Simulation summary

[PET-MAD-S 1.6 (machine-learned potential)] tin(IV) sulfide (SnS2) [Pbca, orthorhombic]: lowest optical-branch frequency at the BZ center (negative for an imaginary mode) = 50.39 cm-1
[r2SCAN] Sc2Ga2AlAs5 [I-4m2, tetragonal]: lowest optical-branch frequency at the BZ center (negative for an imaginary mode) = 26.92 cm-1
[HSE06+BSE] Sr2ScPO6 [I4/mmm, tetragonal], same cell size and shape as Sr2ScSbO6: binding energy of the first direct exciton = 0.776 eV, real part of the complex refractive index at 589 nm with excitonic effects = 2.045
[PBEsol] wurtzite magnesium selenide [P6_3mc, hexagonal], -1% (0001) biaxial strain: mean atomic volume = 25.9 Å³/atom
[PET-OMat-S (machine-learned potential)] Ti2GeC MAX phase (remark: without LO-TO splitting): ω_max(Γ) = 630 cm-1
[r2SCAN+D4] ordered In0.6Al0.4P [I-4m2, tetragonal]: lowest optical-branch frequency at the BZ center (negative for an imaginary mode) = 58.61 cm-1, ε_∞ (isotropic average) = 8.550, n_∞ (orientational average) = 2.924
[MACE-MPA-0 (machine-learned potential)] Ga3Al2P4Bi [R3m, rhombohedral]: mean atomic volume = 22.7 Å³/atom
[HISS] ordered BeMg0.5Cd0.5Se2 [I-4, tetragonal]: single-crystal elastic constant C13 = 52.11 GPa, single-crystal elastic constant C33 = 82.56 GPa, single-crystal elastic constant C44 = 43.16 GPa, isotropic Poisson ratio (VRH) = 0.291, longitudinal acoustic velocity (polycrystalline average) = 4.903 km s⁻¹, aggregate shear-wave velocity V_S = 2.662 km s⁻¹
[PET-MAD-S 1.6 (machine-learned potential)] BePb2SnTe4 [P2/m, monoclinic] (remark: without LO-TO splitting): ω_max(Γ) = 166 cm-1
[r2SCAN] InTi2C [R3m, rhombohedral], same cell size and shape as MgTi2C: average distance from each atom to its closest neighbor = 2.360 Å, mean distance d_avg of the 12 nearest atoms from the In site = 3.121 Å
[QSGW] ScInGaN3 [P3m1, trigonal], pressurized to 6 GPa: computed minimum direct band gap = 3.400 eV
[rVV10] ordered SnW0.5Mo0.5Se4 [P3m1, trigonal], same cell size and shape as Sn2WMoS8: density of states N(E) averaged over approximately E_F ± 0.4 eV = 0.352 states/eV per atom